Task: estimate the PBE with ACBN0's U's result for Sr2Ni2O3F2 [Fmmm].
Answer: mean U of the most electronegative anion's p shell by ACBN0 9.0 eV